First-principles data

DFT-LDA predicts that Zr$_2$InC MAX phase [P6$_3$/mmc, #194] (+3% (0001) biaxial strain) has a DOS within ~0.2 eV of E$_F$ of 0.303 states/eV per atom, a strain energy of 28.45 meV/atom and an average in-plane normal stress (+ tensile, − compressive) of 8.255 GPa.
rVV10 predicts that tetragonal Au$_5$HCl$_4$ [I4/mmm, #139] (in the unit cell of Au$_5$HBr$_4$) has a lowest zone-centre optic mode frequency (negative when imaginary) of -548.8 cm-1.
DFT (PBEsol) gives orthorhombic TaNb$_3$As$_2$P$_2$ [Pmm2, #25] (-1.2% (001) biaxial strain) a strain energy of 5.688 meV/atom and an average in-plane normal stress (+ tensile, − compressive) of -4.470 GPa.
DFT (PBE) gives a 2D sheet of GeS$_2$ (in-plane strain: +0.8%, biaxial) an ionization potential (IP) of 5.75 eV.
PET-MAD-S 1.6 (machine-learned potential) gives tetragonal Pb$_2$SnTiO$_6$ [P4mm, #99] (+2.4% uniaxial deformation along [110], cell otherwise fixed) a strain energy of 5.424 meV/atom and a uniaxial tensile stress (negative in compression) of 5.250 GPa.
DFT (PBEsol) gives trigonal Ge$_3$Si [P3m1, #156] (-2.25% (0001) biaxial strain) a computed energy gap of 0.00 eV.
DFT-LDA predicts that NbW2MoSe8 [Pmm2] (-3.6% uniaxial strain along [001]) has a computed energy gap of 0.00 eV.
PET-OMAD-S (machine-learned potential) gives rhombohedral InAlS$_3$ [R$\bar{3}$, #148] a lowest zone-centre optic mode frequency (negative when imaginary) of 72.65 cm-1.
DFT (PBEsol) gives cubic MgAg$_6$Cl$_8$ [Fm$\bar{3}$m, #225] (remark: doubtful) an average high-frequency dielectric constant of 4.708.
MACE-MPA-0 (machine-learned potential) predicts that rhombohedral Ga$_2$NAs [R3m, #160] (uniaxial strain ε = -0.75% along [1$\bar{1}$00]) has a strain energy of 0.226 meV/atom and a uniaxial tensile stress (negative in compression) of -0.556 GPa.
SevenNet-0 (machine-learned potential) gives tetragonal NbVO$_4$ [I4$_1$md, #109] a lowest zone-centre optic mode frequency (negative when imaginary) of -65.58 cm-1.
DFT (PBEsol) gives hexagonal LiBaP [P$\bar{6}$2m, #189] a lowest zone-centre optic mode frequency (negative when imaginary) of 74.18 cm-1.